Computed values

With r²SCAN+rVV10, we obtain for the Fm$\bar{3}$m TiN(100)/R$\bar{3}$m KNdS$_{2}$(10$\bar{1}$4) interface (remark: this method failed a lab check: work of separation) a work of separation per unit area of 0.584 J/m².